CoSi<sub>2</sub> in Fm-3m, cleavage fracture on a (111) plane decorated with Se_Si substitutional defects, CaF2-type structure, Se areal density 2.05 nm⁻² or 1 per 4 in-plane primitive cells, neutral supercell, cut between layers spaced 1.53 Å, Si outermost on both faces / RPBE on rescaled r2SCAN geometries (remark: not checked against measurements) / change in the rigid work of separation per Se atom (from the pure crystal's): -2.00 eV / peak traction (in rigid separation, estimated at r2SCAN's peak opening): 21.0 GPa / relative change in the peak traction (from the pure crystal's, estimated at r2SCAN's peak opening): -16.6 %